Computed values

We ran PBEsol, harmonic on B2 ScPt (Pm-3m) (at: M) and found that its lowest Γ-point optical phonon frequency (PBEsol, negative if imaginary) is 167 1/cm, its GGA-PBEsol frequency of the top Gamma-point phonon excluding the LO shift is 167 1/cm, its lowest cell-doubling zone-boundary phonon frequency from PBEsol (imaginary frequencies given as negative) is 31 1/cm, its most negative imaginary-mode wavenumber calculated with the PBEsol functional (0 if none) is 0 1/cm, its maximum lattice vibrational frequency at the PBEsol level is 295 1/cm and its average phonon frequency (PBEsol) is 131 1/cm.
When CaPd2Zn2 (I4/mmm) is calculated with r2SCAN, the atomic volume is 18.3 Å3/atom.
When monoclinic Ac1 Ca1 N3 (Cm) is calculated with PBEsol, the atomic volume is 15.8 Å3/atom.
We ran r2SCAN on monoclinic Be1 Ge1 O4 Pb1 (Cm) and found that its magnetic moment is 0.00 μB/atom.
We ran r²SCAN+U on trigonal O6 U1 V2 (P3̄1m) and found that its magnetic moment is 0.44 μB/atom.
We ran r²SCAN+rVV10 on orthorhombic Nb1 P1 Se1 (Immm) and found that its E_form is -0.86 eV/atom.
When rhombohedral Cs2 O3 Sn2 (R3̄m) is calculated with r²SCAN+rVV10, the maximum eigenvalue of the hole effective-mass tensor is 0.31 m0, the energy separation to the next band at the valence band maximum is 2.18 eV, the smallest splitting between the lowest and next conduction bands near the conduction band minimum is 0.00 eV, the minimum energy spacing between the highest and second-highest valence bands near the band edge is 2.09 eV and the larger of the average electron and hole effective masses is 0.43 m0.
When tetragonal Lu2 O2 Sb1 (I4/mmm) is calculated with r²SCAN+rVV10, the photon-energy span of the optically clear window above the lowest-lying plasmon mode is 0.67 eV, the width of the hyperbolic energy window is 2.00 eV, the metric chroma (C*) is 54, the L* is 72, the color coordinate a* is 18 and the b* component in CIE L*a*b* color space is 51.